First-principles data

| Formula | Symmetry | Theory | net spin moment [Bohr magnetons per atom] |
|---|---|---|---|
| Na2Ca2Th3N6 | R-3m | r2SCAN+rVV10 | 0.00 |